First-principles data

[DFT-PBEsol] Sr3Hf2TiO9 (P4/mmm, no. 123): mean atomic volume = 13.1 A^3/atom
[PET-OMat-S (machine-learned potential)] Ta4TiN5 (P-6m2): G_H = 208.2 GPa, VRH Young's modulus = 513.2 GPa, C11 = 609.3 GPa, C12 = 176.9 GPa, C13 = 143.8 GPa, C33 = 736.7 GPa
[HSE06@PBE] GeSi2O6 (C2, no. 5), shear strain of +1.5% between the [010] and [100] directions: calculated lowest direct bandgap = 6.849 eV
[revPBE] ordered Hf0.5Ti0.5Si2 (Amm2, no. 38), [100] axis strained uniaxially by -0.75%: calculated band gap = 0.00 eV